- K2PtCl6-type Rb2MoCl6: PET-OMat-S (machine-learned potential) (remark: without LO-TO splitting) top optical phonon 316 cm-1
- WSSe, ultrathin sheet, +3% biaxial strain in its plane: Stillinger-Weber (force field) (remark: without LO-TO splitting) top optical phonon 483 cm-1
- Ge7C (R3, rhombohedral): SevenNet-l3i5 (machine-learned potential) (remark: without LO-TO splitting) top optical phonon 540 cm-1
- fluorite-type CoSi2 (Fm-3m): GFN1-xTB (tight binding) (remark: without LO-TO splitting) top optical phonon 336 cm-1
- HfTiB4 (P6/mmm, hexagonal): WC (remark: without LO-TO splitting) top optical phonon 880 cm-1
- ZrRuSiN (R3m, rhombohedral): PET-OMat-S (machine-learned potential) (remark: doubtful: it relaxed to a cell whose proportions differ from the given one's by over 8%; without LO-TO splitting) top optical phonon 507 cm-1
- W2S3Te (Pmc21, orthorhombic), -3.6% uniaxial strain along [100]: PBE+D3(BJ) (remark: without LO-TO splitting) top optical phonon 418 cm-1
- rutile titanium dioxide: PBE (remark: without LO-TO splitting) top optical phonon 770 cm-1; vs measured: highest zone-centre phonon = 826 cm⁻¹ (rutile, Raman-active B2g mode)